Calculated properties

crystal & space group & method & result \\
\hline
AlIrCl6 & C2 & r²SCAN+rVV10 & mean Bader charge (Al) 2.45 e; mean Bader charge (Ir) 1.04 e; mean Bader charge (Cl) -0.58 e \\
ScCoB2 & Pnma & r²SCAN & formation energy -0.66 eV/atom \\